formula; symmetry; system; method; remark; calculated electronic band gap [eV]
Zn2SrRb2S4; C2/m; -; revM11; -; 8.05
In3CdCo4; P4/mmm; -; DFT (LDA); -; 0.00
Ni5Ca; P6/mmm; -; DFT-PBEsol; -; 0.00
MnFe2B2; P4/mbm; -; DFT-HSE06; -; 0.00
NiRuTiSi3; R3m; -; DFT-PBEsol; -; 0.00
CdLi2STe; P3m1; (0001) in-plane biaxial strain of +4.5%; DD-RSH-CAM; -; 2.70
C18H12P4; P-1; under 3 GPa pressure; r2SCAN0; doubtful; 1.42
chromous bromide; Cmc21; -; B1WC; not the ground state; 2.36
Mo3VS8; Cmcm; -; HSE12s; -; 0.00
HgCd2Mg3Se6; P3m1; under 8 GPa pressure; ωB97X; -; 6.34
RuGaH6; R-3; -; PBEsol+SOC; -; 0.00
CsPtO6I; P312; -; TM; -; 2.30
LaYSbBi; R3m; +1% [11-20] uniaxial strain; BEEF-vdW; -; 0.00
Zn4C; Pm-3m; -; vdW-DF-cx; -; 0.00
tetragonal strontium zirconium trioxide; I4/mcm; -; TPSSh; -; 4.70
pyrophyllite dehydroxylate (Al2Si4O11); -; -; HSE06+D3; -; 6.15
AlGaInSb3; Cm; -1.5% [001] uniaxial strain; DFT-HSE06; doubtful: the k-mesh, or the interpolation on it, may be too coarse; 1.02
BeCa3Ge6; Pm; -; DFT-r2SCAN; -; 0.00
CoLiCs2F6; P-3m1; -; DFT-r2SCAN; -; 0.85
SnSiO4; P312; (0001) in-plane biaxial strain of +1.5%; DFT-HSE06; -; 3.87
Pd4Hf3Si4; Immm; same cell size and shape as Nb3Pd4Si4; DFT-HSE06; -; 0.00
AlNi2Pd2; I4/mmm; -; WC; -; 0.00
Rh7Nb; Fm-3m; -; DFT-PBEsol; -; 0.00
MnSn2TaO8; Cmmm; -; PBEsol+DMFT; -; 1.11
RhSeBr; P3m1; -; r2SCAN+rVV10; -; 1.14
Al4BaO7; C2/c; -; DFT-HSE06; -; 5.44
PtSn2ZrSe8; P2/m; under 4 GPa pressure; HSE06+D3; -; 0.47
InSc2YAs; P4/mmm; -; DFT-HSE06; -; 0.00
Sn2ZrS6; P-3m1; same cell size and shape as ZrSn2Se6; N12-SX; -; 2.07
Bi2Sc2Sb2Te9; Cm; under 1 GPa pressure; HSE06+D3(BJ); -; 0.90
strontium molybdenum trioxide; Imma; +0.75% [001] uniaxial strain; DFT-HSE06; doubtful; 0.00
Sn7S6Se; R-3; same cell size and shape as Pb7S6Se; DFT-HSE06; -; 0.31